Calculated properties

[r2SCAN+D3(BJ)] TiTeHBr [R3m] (remark: without LO-TO splitting): ω_max(Γ) = 940 cm^-1
[PET-OMat-S (machine-learned potential)] BeCdGe2Bi4 [I-4]: formation energy from the elements = 0.23 eV per atom